CaGa4O7 (Pmn21) was studied in DFT-r2SCAN (remark: signs depend on the cell's orientation), where its electrons' part of the Pockels coefficient (r23) equals -0.08 pm/V, its electrons' part of the Pockels coefficient (r13) equals 0.56 pm/V, its electrons' part of the Pockels coefficient (r33) equals -0.29 pm/V, its electrons' part of the Pockels coefficient (r51) equals 0.56 pm/V and its electrons' part of the Pockels coefficient (r42) equals -0.08 pm/V.
Within DFT-r2SCAN, HfZrO4 (P-4m2) (remark: signs depend on the cell's orientation) is found to have an electrons' part of the Pockels coefficient (r51) of -0.18 pm/V and an electrons' part of the Pockels coefficient (r13) of -0.16 pm/V.
orthorhombic CdAsP (I212121) was studied in DFT-r2SCAN (remark: signs depend on the cell's orientation), where its electrons' part of the Pockels coefficient (r63) equals 0.17 pm/V, its electrons' part of the Pockels coefficient (r41) equals 0.19 pm/V and its electrons' part of the Pockels coefficient (r52) equals 0.15 pm/V.
LaGaOS2 (Pca21) was studied in DFT-r2SCAN (remark: signs depend on the cell's orientation), where its electrons' part of the Pockels coefficient (r33) equals 1.04 pm/V, its electrons' part of the Pockels coefficient (r42) equals -0.63 pm/V, its electrons' part of the Pockels coefficient (r23) equals -0.62 pm/V, its electrons' part of the Pockels coefficient (r13) equals -0.25 pm/V and its electrons' part of the Pockels coefficient (r51) equals -0.24 pm/V.
Within DFT-r2SCAN, rhombohedral Ag3PO4 (R3c) (remark: signs depend on the cell's orientation) is found to have an electrons' part of the Pockels coefficient (r13) of -0.11 pm/V, an electrons' part of the Pockels coefficient (r22) of 0.05 pm/V, an electrons' part of the Pockels coefficient (r51) of -0.11 pm/V and an electrons' part of the Pockels coefficient (r33) of -0.92 pm/V.
Within r2SCAN and r2SCAN+rVV10, Sb4Se3S3 (Pmc21) (remark: signs depend on the cell's orientation) is found to have an electrons' part of the Pockels coefficient (r42) of 0.43 pm/V, an electrons' part of the Pockels coefficient (r51) of -0.05 pm/V, an electrons' part of the Pockels coefficient (r23) of 0.26 pm/V, an electrons' part of the Pockels coefficient (r33) of 0.58 pm/V and an electrons' part of the Pockels coefficient (r13) of -0.03 pm/V.
Within DFT-r2SCAN, gamma-AlBaF5 (remark: signs depend on the cell's orientation) is found to have an electrons' part of the Pockels coefficient (r12) of 0.14 pm/V, an electrons' part of the Pockels coefficient (r61) of 0.15 pm/V, an electrons' part of the Pockels coefficient (r32) of -0.12 pm/V, an electrons' part of the Pockels coefficient (r22) of -0.33 pm/V, an electrons' part of the Pockels coefficient (r43) of -0.12 pm/V and an electrons' part of the Pockels coefficient (r63) of -0.02 pm/V.
Within DFT-r2SCAN, Li3AsO4 (Pmn21) (remark: signs depend on the cell's orientation) is found to have an electrons' part of the Pockels coefficient (r33) of -0.11 pm/V, an electrons' part of the Pockels coefficient (r13) of 0.03 pm/V, an electrons' part of the Pockels coefficient (r23) of -0.12 pm/V, an electrons' part of the Pockels coefficient (r51) of 0.02 pm/V and an electrons' part of the Pockels coefficient (r42) of -0.11 pm/V.
Within DFT-r2SCAN, gamma-TeO2 (P212121) (remark: signs depend on the cell's orientation) is found to have an electrons' part of the Pockels coefficient (r41) of 0.13 pm/V, an electrons' part of the Pockels coefficient (r52) of 0.13 pm/V and an electrons' part of the Pockels coefficient (r63) of 0.14 pm/V.
Within DFT-r2SCAN, monoclinic NdCsP4O12 (P21) (remark: signs depend on the cell's orientation) is found to have an electrons' part of the Pockels coefficient (r43) of -0.07 pm/V, an electrons' part of the Pockels coefficient (r32) of -0.07 pm/V, an electrons' part of the Pockels coefficient (r22) of 0.31 pm/V, an electrons' part of the Pockels coefficient (r12) of 0.03 pm/V, an electrons' part of the Pockels coefficient (r63) of 0.00 pm/V and an electrons' part of the Pockels coefficient (r41) of 0.00 pm/V.
trigonal BiMg3Sb (P3m1) was studied in r2SCAN and r2SCAN+rVV10 (remark: signs depend on the cell's orientation), where its electrons' part of the Pockels coefficient (r33) equals -0.05 pm/V, its electrons' part of the Pockels coefficient (r51) equals 0.18 pm/V, its electrons' part of the Pockels coefficient (r13) equals 0.20 pm/V and its electrons' part of the Pockels coefficient (r22) equals 0.13 pm/V.
Within DFT-r2SCAN, LiGaO2 (Pna21) (remark: signs depend on the cell's orientation) is found to have an electrons' part of the Pockels coefficient (r33) of -0.41 pm/V, an electrons' part of the Pockels coefficient (r23) of 0.14 pm/V, an electrons' part of the Pockels coefficient (r42) of 0.14 pm/V, an electrons' part of the Pockels coefficient (r13) of -0.02 pm/V and an electrons' part of the Pockels coefficient (r51) of -0.02 pm/V.
Within DFT-r2SCAN, orthorhombic Sc3AsO7 (C2221) (remark: signs depend on the cell's orientation) is found to have an electrons' part of the Pockels coefficient (r63) of -0.01 pm/V, an electrons' part of the Pockels coefficient (r52) of -0.01 pm/V and an electrons' part of the Pockels coefficient (r41) of -0.01 pm/V.
La2TeO6 (P212121) was studied in DFT-r2SCAN (remark: signs depend on the cell's orientation), where its electrons' part of the Pockels coefficient (r63) equals 0.05 pm/V, its electrons' part of the Pockels coefficient (r52) equals 0.04 pm/V and its electrons' part of the Pockels coefficient (r41) equals 0.05 pm/V.
Within r2SCAN and r2SCAN+rVV10, orthorhombic Sb3AsS6 (Pmc21) (remark: signs depend on the cell's orientation) is found to have an electrons' part of the Pockels coefficient (r51) of -2.54 pm/V, an electrons' part of the Pockels coefficient (r42) of 0.59 pm/V, an electrons' part of the Pockels coefficient (r23) of 0.39 pm/V, an electrons' part of the Pockels coefficient (r33) of 0.44 pm/V and an electrons' part of the Pockels coefficient (r13) of -1.34 pm/V.
Within DFT-r2SCAN, Nb2Co2InSb (I-42d) (remark: signs depend on the cell's orientation) is found to have an electrons' part of the Pockels coefficient (r63) of 0.68 pm/V and an electrons' part of the Pockels coefficient (r41) of 0.68 pm/V.
rhombohedral Bi3O7As (R3m) was studied in DFT-r2SCAN (remark: signs depend on the cell's orientation), where its electrons' part of the Pockels coefficient (r33) equals 0.97 pm/V, its electrons' part of the Pockels coefficient (r51) equals 0.69 pm/V, its electrons' part of the Pockels coefficient (r13) equals 0.76 pm/V and its electrons' part of the Pockels coefficient (r22) equals 0.85 pm/V.
Within DFT-r2SCAN, tetragonal InAgSrF6 (P42nm) (remark: signs depend on the cell's orientation) is found to have an electrons' part of the Pockels coefficient (r13) of 0.54 pm/V, an electrons' part of the Pockels coefficient (r33) of -0.06 pm/V and an electrons' part of the Pockels coefficient (r51) of 0.52 pm/V.
Within DFT-r2SCAN, orthorhombic AlIn2N3 (Cmc21) (remark: signs depend on the cell's orientation) is found to have an electrons' part of the Pockels coefficient (r33) of -0.57 pm/V, an electrons' part of the Pockels coefficient (r13) of 0.25 pm/V, an electrons' part of the Pockels coefficient (r51) of 0.25 pm/V, an electrons' part of the Pockels coefficient (r23) of -0.19 pm/V and an electrons' part of the Pockels coefficient (r42) of -0.18 pm/V.
Within r2SCAN and r2SCAN+rVV10, orthorhombic SnSr2S4 (Ama2) (remark: signs depend on the cell's orientation) is found to have an electrons' part of the Pockels coefficient (r42) of 2.16 pm/V, an electrons' part of the Pockels coefficient (r23) of 2.32 pm/V, an electrons' part of the Pockels coefficient (r13) of -1.77 pm/V, an electrons' part of the Pockels coefficient (r33) of 0.94 pm/V and an electrons' part of the Pockels coefficient (r51) of -1.69 pm/V.
Within DFT-r2SCAN, hemimorphite (Zn4Si2O7(OH)2·H2O) (remark: signs depend on the cell's orientation) is found to have an electrons' part of the Pockels coefficient (r13) of -0.02 pm/V, an electrons' part of the Pockels coefficient (r33) of -0.37 pm/V, an electrons' part of the Pockels coefficient (r42) of 0.13 pm/V, an electrons' part of the Pockels coefficient (r51) of -0.02 pm/V and an electrons' part of the Pockels coefficient (r23) of 0.13 pm/V.
rhombohedral AgSiP (R3m) was studied in DFT-r2SCAN (remark: signs depend on the cell's orientation), where its electrons' part of the Pockels coefficient (r33) equals 0.90 pm/V, its electrons' part of the Pockels coefficient (r13) equals 0.19 pm/V, its electrons' part of the Pockels coefficient (r22) equals -0.18 pm/V and its electrons' part of the Pockels coefficient (r51) equals 0.21 pm/V.
rhombohedral MgCaP2Se6 (R3) was studied in r2SCAN and r2SCAN+rVV10 (remark: signs depend on the cell's orientation), where its electrons' part of the Pockels coefficient (r22) equals 1.45 pm/V, its electrons' part of the Pockels coefficient (r33) equals -0.73 pm/V, its electrons' part of the Pockels coefficient (r11) equals 0.28 pm/V, its electrons' part of the Pockels coefficient (r41) equals 0.00 pm/V, its electrons' part of the Pockels coefficient (r13) equals 0.01 pm/V and its electrons' part of the Pockels coefficient (r51) equals 0.01 pm/V.
Within DFT-r2SCAN, orthorhombic Ga4CaSrO8 (Imm2) (remark: signs depend on the cell's orientation) is found to have an electrons' part of the Pockels coefficient (r51) of -0.18 pm/V, an electrons' part of the Pockels coefficient (r13) of -0.19 pm/V, an electrons' part of the Pockels coefficient (r42) of -0.32 pm/V, an electrons' part of the Pockels coefficient (r23) of -0.32 pm/V and an electrons' part of the Pockels coefficient (r33) of 0.54 pm/V.